Simulation summary

We ran r2SCAN on Mo₃CrC₃ [P6₃/mmc, #194] and found that its largest atomic moment is 1.48 μB, its magnetisation is 0.24 T, its size of the spin polarisation at Fermi level is 10 % and its lead of parallel spins over the best other order is 7 meV per magnetic atom.
When Sr₃PtN₂S₂ [Pm, #6] is calculated with r2SCAN, the largest atomic moment is 0.06 μB, the magnetisation is 0.01 T, the size of the spin polarisation at Fermi level is 12 % and the lead of parallel spins over the best other order is 6 meV per magnetic atom.